Computed values

According to HSE06 hybrid DFT, the (110) TaMo8 surface (I4/mmm) (film 13.3 angstroms in thickness) has a theoretical band gap of 0.00 eV.

At the HSEsol level, AuAg (Pmma) shows a DOS near E_F (about ±0.2 eV) of 0.212 states/eV per atom and a Fermi-surface average of v_F of 14.36 10⁵ m/s.

At the r²SCAN-L level, a neutral tungsten-on-hafnium antisite defect (W_Hf) in HfW2C2 (R-3m) (supercell size: 35 atoms, reference: pure elements) (remark: doubtful: it includes the strain energy of another functional's geometry) shows a defect formation energy of 2.70 eV.

At the HSE06 hybrid DFT level, Ca4TiN4 (P-1) shows a theoretical widest DOS gap near the Fermi level E_F of 2.484 eV and a theoretical HOMO-LUMO gap of 2.484 eV.